First-principles data

the gas-phase insertion MoCp2Cl2 + SiCl2 → Mo(SiCl3)Cp2Cl was studied in ωB97M-V//ωB97X-D3(BJ) (remark: this method missed its lab check on transition metals' reaction enthalpies), where its enthalpy change of the reaction at 298 K equals -249.5 kJ/mol, its free enthalpy of reaction Δ_rG at 100 °C and 1 bar equals -174.9 kJ/mol, its free enthalpy of reaction Δ_rG at 200 °C and 1 bar equals -154.5 kJ/mol, its free enthalpy of reaction Δ_rG at 300 °C and 1 bar equals -134.2 kJ/mol and its free enthalpy of reaction Δ_rG at 400 °C and 1 bar equals -114.0 kJ/mol.
Within harmonic transition-state theory on optB88-vdW//rev-vdW-DF2, CH3CH2CCHCCHCH* → CHCHCCHC* + C2H5* on Co/Si-terminated CoSi2(110) (remark: the same calculation in rev-vdW-DF2 missed its lab check on barriers) is found to have a 200 °C forward rate constant, log10(k/s⁻¹) of -2.2, a 300 °C forward rate constant, log10(k/s⁻¹) of 0.4, a 400 °C forward rate constant, log10(k/s⁻¹) of 2.3 and a log10 of the reverse rate constant in s⁻¹ at 300 °C, per site at unit coverages of 5.1.